Calculated properties

formula  symmetry  case  functional  remark  result
CaBi2O6  P-31m  (11-20) surface, 11.1 Å film  SCAN+rVV10  -  electron affinity 6.27 eV
FeO<sub>3</sub>Sr<sub>2</sub>  #71  (001) slab, 12.4 Å thick  DFT (r2SCAN)  -  electron affinity 1.34 eV
Ba2GeP2  P21/c  -  PET-MAD-S 1.6 (machine-learned potential)  -  volume 29.9 Å³/atom
CSi<sub>7</sub>  #121  (100) slab, 5.2 Å thick  DFT (r2SCAN)  -  electron affinity 4.23 eV
S<sub>5</sub>Sc<sub>6</sub>Si  #12  (010) slab, 16.5 Å thick  hybrid DFT (HSE06)  -  work function 2.84 eV
La3IrSn3Ge2  P-62m  (10-10) surface, 13.2 Å film  BLYP  doubtful: the cells may differ in a second way, such as a distortion that only some of them made, so their differences needn't come from the stated change  work function 2.01 eV
Fe4Co  P-3m1  (10-11) surface, 8.4 Å film  DFT (PBEsol)  doubtful  net magnetic moment 0.83 μB/atom
Ta2VPd9  P4/mmm  neutral Pd vacancy (site 2 of 4), 24-atom cell  DFT (r2SCAN)  not the ground state  mean outward shift of the defect site's first shell of neighbours -0.035 Å; largest shift of a host atom 0.067 Å
ScAl2P3  P-6m2  neutral Al-on-Sc antisite, 24-atom cell, from the pure elements  LAK  doubtful: it includes the strain energy of another functional's geometry  formation energy 3.20 eV
CoRhRu  #107  -  DFT (PBEsol)  -  lattice constant a 2.620 Å; lattice constant c 10.82 Å; density 11.76 g/cm³; mean distance to the nearest neighbour 2.539 Å; shortest distance between two atoms 2.517 Å
AsBaCuS<sub>4</sub>  #82  Se<sub>S</sub>, x_Se = 6.25%  hybrid DFT (HSE06)  -  computed widest gap near the Fermi level 2.372 eV; computed gap between filled and empty levels 2.372 eV
AgCl<sub>3</sub>Cs  #139  v<sub>Ag</sub> (q = 0) (4-fold site), supercell size: 40 atoms  DFT (r2SCAN)  -  mean outward shift of the defect site's first shell of neighbours 0.301 Å; largest shift of a host atom 0.301 Å
CoAl4  I4/mmm  neutral C interstitial, 25-atom cell, Co-rich  MACE-MPA-0 (machine-learned potential)  -  formation energy 0.52 eV
Ga<sub>2</sub>GeMgN<sub>4</sub>  #121  (100) slab, 11.4 Å thick  DFT (r2SCAN)  -  mean distance to the nearest neighbour 1.881 Å; distance between the film's outermost nuclei 11.27 Å; shortest distance between two atoms 1.792 Å
tetragonal AgCl<sub>2</sub>Cs  -  (100) slab, 12.4 Å thick  mBEEF  -  computed smallest direct gap 3.324 eV
ordered NbNiGe<sub>0.5</sub>Si<sub>0.5</sub>  #99  v<sub>Nb</sub> (q = 0) (next to 1 Ge, 4 Nb, 4 Ni and 4 Si), supercell size: 24 atoms  hybrid DFT (HSE06)  -  density of states within about 0.4 eV of the Fermi level 0.490 states/eV per atom